Computed values

When Ga3Ru7 [C2/m, #12] is calculated with DFT-PBEsol, the avg. NN distance at the Ru site (14 neighbors) is 2.775 Å.